Simulation summary

[LAK ΔSCF on r²SCAN geometries] amorphous InGaZnO4 of low density (5.24 g/cm³), Ga atom (with a share of the trapped electrons; neighbours O at 1.81 and 1.94 Å; H at 1.82 Å; nearest metal In at 2.61 Å; 1.72 Å from the defect) at an O vacancy holding one H (charge -1; as H on metal; the missing O was bonded to 2 Ga and 1 Zn; nearest metals Ga at 1.7 Å, Ga at 1.8 Å, Zn at 3.1 Å, Zn at 3.3 Å and In at 3.4 Å) (remark: not checked against measurements; a learned potential made the glass; metals trap two of the electrons, and in HSE06 such forms are almost never as stable as charge +1; without the cell's charged background, about 0.2 eV higher per unit of positive charge): Ga 2p chemical shift in binding energy, referenced to the average of all Ga sites in the defect-free film = -0.04 eV
[rev-vdW-DF2//r²SCAN+rVV10] clean Mo(110) surface, reaction Mo(cht)(CO)3 → Mo(cht)(CO)2* + CO* (Mo(cht)(CO)3 = tricarbonyl(cycloheptatriene)molybdenum) at a full inhibitor layer of bis(dimethylamino)dimethylsilane (bound by SiMe2(NMe2)2 → SiC6H17N2* + ½ H2; 2.0 per nm²), 1.54 nm² surface unit cell (remark: not checked against measurements; the inhibitors move aside, over an unknown barrier): reaction energy from the separated reactants to the adsorbed products = -2.71 eV